{"compound": "Pt₂AuAl", "space_group": "P4/mmm", "method": "r²SCAN", "volumetric mass density [g/cc]": 16.69, "nearest-neighbor distance averaged over all atoms [Å]": 2.766, "cell parameter a [Å]": 3.997, "lattice constant c [Å]": 3.824, "Au-site bond length averaged over the 12 nearest neighbours [Å]": 2.786}
{"compound": "VSb₂", "space_group": "I4/mcm", "system": "(110) in-plane biaxial strain of -3%", "method": "r2SCAN+D3(BJ)", "DOS near E_F (about ±0.2 eV) [states/eV per atom]": 0.642, "elastic strain energy [meV/atom]": 29.80, "⟨σ_∥⟩ (tension positive) [GPa]": -8.633}
{"compound": "Mg4SiGeO8", "space_group": "F-43m", "method": "r²SCAN", "V/N [Å³/atom]": 9.7}
{"compound": "MgCd3S2Te2", "space_group": "P3m1", "method": "r²SCAN", "ΔH_f [eV atom⁻¹]": -0.79}